- AgTlSe (space group P4/nmm): DD-RSH-CAM with spin-orbit coupling calculated smallest vertical gap relative to the band gap Eg, both from DD-RSH-CAM 0.43 eV
- ZnKP (space group P63/mmc): DD-RSH-CAM with spin-orbit coupling calculated smallest vertical gap relative to the band gap Eg, both from DD-RSH-CAM 0.00 eV
- Li2NaBr3 (space group Cmc21): DD-RSH-CAM with spin-orbit coupling calculated smallest vertical gap relative to the band gap Eg, both from DD-RSH-CAM 0.00 eV
- NaKTeO3 (space group R3c): DD-RSH-CAM with spin-orbit coupling calculated smallest vertical gap relative to the band gap Eg, both from DD-RSH-CAM 0.12 eV
- InSiHS (space group Pmn21): DD-RSH-CAM with spin-orbit coupling calculated smallest vertical gap relative to the band gap Eg, both from DD-RSH-CAM 0.00 eV
- PbBrCl3 (space group C2/m): DD-RSH-CAM with spin-orbit coupling calculated smallest vertical gap relative to the band gap Eg, both from DD-RSH-CAM 0.14 eV
- BiCaRb2I (space group P4/nmm): DD-RSH-CAM with spin-orbit coupling calculated smallest vertical gap relative to the band gap Eg, both from DD-RSH-CAM 0.00 eV
- ZrSeS (space group P3m1): DD-RSH-CAM with spin-orbit coupling calculated smallest vertical gap relative to the band gap Eg, both from DD-RSH-CAM 0.88 eV
- AlNaTe2 (space group I-42d): DD-RSH-CAM with spin-orbit coupling calculated smallest vertical gap relative to the band gap Eg, both from DD-RSH-CAM 0.00 eV
- cubic barium zirconate (space group Pm-3m): DD-RSH-CAM with spin-orbit coupling calculated smallest vertical gap relative to the band gap Eg, both from DD-RSH-CAM 0.28 eV
- Cd2CaAs2 (space group P-3m1): DD-RSH-CAM with spin-orbit coupling calculated smallest vertical gap relative to the band gap Eg, both from DD-RSH-CAM 0.00 eV
- Cd3AgLuSe5 (space group P3m1): DD-RSH-CAM with spin-orbit coupling calculated smallest vertical gap relative to the band gap Eg, both from DD-RSH-CAM 0.00 eV
- beta-NaFeO2-type lithium gallium selenide: DD-RSH-CAM with spin-orbit coupling calculated smallest vertical gap relative to the band gap Eg, both from DD-RSH-CAM 0.00 eV
- MgIn2Se4 (space group P21/m): DD-RSH-CAM with spin-orbit coupling calculated smallest vertical gap relative to the band gap Eg, both from DD-RSH-CAM 0.00 eV
- AlO(OH) (space group Pmn21): DD-RSH-CAM calculated smallest vertical gap relative to the band gap Eg, both from DD-RSH-CAM 0.00 eV
- InTlCl2 (space group P21/m): DD-RSH-CAM with spin-orbit coupling calculated smallest vertical gap relative to the band gap Eg, both from DD-RSH-CAM 0.12 eV
- TlAgI2 (space group I4/mcm): DD-RSH-CAM with spin-orbit coupling calculated smallest vertical gap relative to the band gap Eg, both from DD-RSH-CAM 0.00 eV
- tetragonal silver gallium sulfide: DD-RSH-CAM with spin-orbit coupling calculated smallest vertical gap relative to the band gap Eg, both from DD-RSH-CAM 0.00 eV
- In3ICl2 (space group C2/m): DD-RSH-CAM with spin-orbit coupling calculated smallest vertical gap relative to the band gap Eg, both from DD-RSH-CAM 0.05 eV
- rubidium dichloroiodide (RbICl2) (space group R-3m): DD-RSH-CAM with spin-orbit coupling calculated smallest vertical gap relative to the band gap Eg, both from DD-RSH-CAM 0.38 eV
- LiHCl2 (space group Pmn21): DD-RSH-CAM calculated smallest vertical gap relative to the band gap Eg, both from DD-RSH-CAM 0.00 eV
- ZnLiI5 (space group P1): DD-RSH-CAM with spin-orbit coupling calculated smallest vertical gap relative to the band gap Eg, both from DD-RSH-CAM 0.13 eV
- Zn3LiAsSe2 (space group Imm2): DD-RSH-CAM with spin-orbit coupling calculated smallest vertical gap relative to the band gap Eg, both from DD-RSH-CAM 0.00 eV
- Sn3TeSe5 (space group P31m): DD-RSH-CAM with spin-orbit coupling calculated smallest vertical gap relative to the band gap Eg, both from DD-RSH-CAM 0.36 eV